Computed values

At the LDA level, C<sub>2</sub>H<sub>6</sub>N<sub>10</sub>O<sub>2</sub> (P-1) (under 4.5 GPa) shows an electron effective mass m* of 2.70 m_e.
According to PET-MAD-S 1.6 (machine-learned potential), BeCdSe<sub>2</sub> (I-42d) has a Voigt–Reuss–Hill shear modulus of 30.42 GPa, a Young's modulus (Voigt–Reuss–Hill average) of 78.22 GPa, an elastic stiffness coefficient c<sub>11</sub> of 92.95 GPa, an elastic stiffness coefficient c<sub>12</sub> of 48.10 GPa, an elastic stiffness coefficient c<sub>13</sub> of 47.56 GPa and an elastic stiffness coefficient c<sub>33</sub> of 77.41 GPa.
At the OFR2 level, NbS<sub>2</sub> (P6<sub>3</sub>/mmc) (-2% [11-20] uniaxial strain) shows a density of states within about 0.4 eV of the Fermi energy of 0.582 states/eV per atom.
According to rev-vdW-DF2, ZrPt<sub>4</sub>S<sub>4</sub>Se<sub>6</sub> (P3m1) has a density of states within about 0.4 eV of the Fermi energy of 0.233 states/eV per atom.